Simulation summary

compound & symmetry & case & method & result \\
\hline
Ba₃EuO₄ & Pm3̄m & - & PBE & polycrystalline transverse sound velocity 2.484 km s⁻¹; θ_D^el 300.9 K \\
Al₂InSb₃ & I4̄m2 & (1 0 0) surface, 8.9 Å thick film & r2SCAN & electron affinity (EA) 3.98 eV \\
CsHgI₆PdRb & I4̄m2 & - & LDA & electron effective mass m* 0.44 m_0 \\
YScInN3 & Amm2 & - & r2SCAN & electron effective mass m* 0.33 m_0 \\